compound	symmetry	case	theory	remark	result
LuScCu2O2Se2	#99	uniaxially strained by -4.5% along [110]	RS-DDH	-	calculated direct band gap 2.141 eV; median energy of optical transitions 6.097 eV
Na2ThSb2	P-3m1	+1.5% shear strain between [1-100] and [11-20]	SOGGA11	doubtful: the k-points may have missed a band edge, or a crossing of bands	calculated direct band gap 1.127 eV